compound  symmetry  method  remark  density of states within about 0.4 eV of the Fermi level [states/eV per atom]
Ba5Al5Sn  P-6m2  r2SCAN  doubtful  0.372